Calculated properties

[r2SCAN+rVV10] 5-atom Ni cluster on TiN(111) terminated by a complete F layer at the positions of the next N layer (remark: an idealized termination; this method missed its lab check; reactions weren't searched for, so a lower one may exist): energy of a form that breaks surface bonds, relative to the lowest intact form = -1.80 eV